Computed values

crystal & space group & system & functional & remark & result \\
\hline
β-gallium(III) oxide & - & P$_{O}$, oxygen site having 4 gallium neighbours, mean distance 2.01 Å, excess of spin-up over spin-down worth 0 μB at charge +5 and 1 μB at charge +4 & HISS & it has rearranged away from the named sites; the same atoms are lower as another defect; one charge is never the lowest (negative U); an unsure charge correction & ΔQ (+5/+4) 4.28 amu^½ Å; maximum atomic displacement between charge states +5 and +4 0.47 angstrom \\
amorphous In$_2$O$_3$ & - & H atom (of a hydroxyl; nearest O at 0.975 and 2.05 Å; its O has In at 2.17 Å (which has 4 O), In at 2.19 Å (6 O)) at interstitial H (charge -1; as a hydroxyl; nearest metals In at 2.5 Å, In at 2.6 Å, In at 2.7 Å, In at 2.9 Å and In at 3.0 Å) & HSE06 on r2SCAN geometries & such values missed their lab check, which had only other elements; a learned potential made the glass; it may ionize in a larger cell; metals trap two of the electrons, and in HSE06 such forms are almost never as stable as charge +1 & ²H quadrupolar coupling constant (C_Q) 0.268 MHz; η (EFG) 0.04 \\
HfZrO4 & Pc & Mn on Hf's site, polar orthorhombic phase, Hf and Zr in alternate (001) planes, charge +1, spin 2, about C1 symmetry, nucleus: O with 1 Mn at 1.90 Å, 1 Hf at 2.10 Å and 1 Zr at 2.26 Å, 1.9 Å from the atom with the most spin & r2SCAN on HSE06 geometries & a state with opposed spins is lower; the ground state is unsure; in a test radical the isotropic part was over 25% off the all-electron value & isotropic ¹⁷O hyperfine constant A$_{iso}$ -9.38 MHz; anisotropic part b of the ¹⁷O hyperfine interaction (A∥ = a$_{iso}$ + 2b) -9.50 MHz \\
the reaction acac* + CH3OH* → Hacac* + CH3O* on Rh(100) & - & Hacac: acetylacetone (enol), acac: acetylacetonate & RPBE//rev-vdW-DF2 & close to its periodic image, so may depend on the cell's size; a lower minimum lies just before the saddle & transition-state energy relative to the separately adsorbed reactants 0.51 eV \\
Bi_2 cluster on the clean RuO$_2$(110) surface & - & most favorable adsorption geometry found, cluster unreacted with the surface & r2SCAN+rVV10 & this method missed its lab check; the slab's magnetism may be an artefact & binding energy per atom relative to isolated adatoms (positive = bound) 0.45 eV; dissociation energy for loss of one atom as an isolated adatom 0.90 eV; cluster binding energy per atom with respect to atoms in vacuum (> 0 if bound) 2.90 eV \\
a-InGaZnO (In:Ga:Zn = 5:1:3) & - & In atom (bonded to 5 O; 3.95 Å from the defect) at an O vacancy with one H 3.7 Å away (charge +1; as H on metal; the missing O was bonded to 3 In and 1 Zn; the metals nearest to the vacant site are Zn at 1.6 Å, In at 2.1 Å, In at 2.6 Å, Zn at 3.0 Å and In at 3.0 Å) & r2SCAN & not checked against measurements; a learned potential made the glass; without the cell's charged background, about 0.2 eV higher per unit of positive charge; with the core hole its sign may differ & initial-state In 1s core-level binding energy shift relative to the In average in the defect-free film -0.22 eV; In 1s BE shift (initial state only, same atom, defective minus pristine) 0.02 eV \\
wurtzite aluminum nitride & #186 & Mo$_{Al}$, charge -1, spin 2, about C1 symmetry, nucleus: Al with 4 N at 1.82 to 1.91 Å, 3.21 Å from the atom with the most spin & DD-PBE0 on HSE06 geometries & - & ²⁷Al quadrupolar coupling constant -5.06 MHz; spin-up minus spin-down electron count in the atom's Voronoi cell 0.034 electrons \\
In-Ga-O in the amorphous phase (In:Ga at. ratio 1:5) & - & O atom (bonded to 3 Ga; 2.83 Å from the defect) at an O vacancy holding one H (charge -1; as H on metal; the missing O was bonded to 1 In and 2 Ga; nearest metals In at 1.8 Å, Ga at 2.0 Å, Ga at 2.2 Å, Ga at 3.3 Å and Ga at 3.5 Å) & r2SCAN & such values missed their lab check; a learned potential made the glass; metals trap two of the electrons, and in HSE06 such forms are almost never as stable as charge +1 & C_Q (e²qQ/h) of ¹⁷O 5.60 MHz; η (EFG) 0.16 \\
amorphous Ga-Zn oxide (Ga:Zn = 1:1) & - & O atom (bonded to 3 Ga at 1.86 to 1.99 Å), defect-free, quenched sample 6 & LAK on r2SCAN geometries & such values missed their lab check; a learned potential made the glass & C_Q (e²qQ/h) of ¹⁷O 5.33 MHz \\
adsorbed Rh3 cluster on otherwise adsorbate-free wurtzite ZnO(10-10) & - & most favorable adsorption geometry found, cluster unreacted with the surface & PBEsol & the same calculation in r2SCAN+rVV10 missed its lab check; the intact adatom is only metastable & binding energy per atom relative to isolated adatoms (positive = bound) 1.35 eV \\
uncovered (111) face of aluminum & - & intact adsorbed hexafluorobutadiene, surface coverage 0.91 nm⁻² & r2SCAN on r2SCAN+rVV10 geometries & at best metastable, as a reacted form is lower & work function (WF) of the surface with the adsorbed species 5.11 eV \\
bare InN(11-20) & - & reaction NH3(g) → NH2* + H* (dissociative adsorption; NH2 goes to the In atom and H to the N atom) at two bonded surface atoms (bare In and bare N), 1.40 nm² simulation cell & rev-vdW-DF2//r2SCAN+rVV10 & not checked against measurements & reactant adsorption energy (negative if bound) -1.41 eV; E(product) − E(separated reactants) -1.18 eV \\